| Compound | System | Theory | Remark | Mean initial-state C 1s binding energy shift of 4 atoms at 2.1 Å from the defect centre, relative to the pristine crystal [eV] | Mean initial-state C 1s binding energy shift of 5 atoms at 3.6 Å from the defect centre, relative to the pristine crystal [eV] | Mean initial-state C 1s binding energy shift of 4 atoms at 4.8 Å from the defect centre, relative to the pristine crystal [eV] |
|---|---|---|---|---|---|---|
| 4H-silicon carbide | Rh_i, 4H polytype, charge -1 | r²SCAN | such values missed their lab check | -0.21 | -0.32 | -0.42 |